DFT results

At the DFT (r2SCAN) level, SnYGe in Cmcm shows a spectral width of the indefinite-permittivity range of 0.00 eV and an avg. Im ε_inter for λ from 800 to 2500 nm of 28. According to DFT (r2SCAN), In5Ir2Sc4 in P2/m has a spectral width of the indefinite-permittivity range of 0.00 eV and an avg. Im ε_inter for λ from 800 to 2500 nm of 42.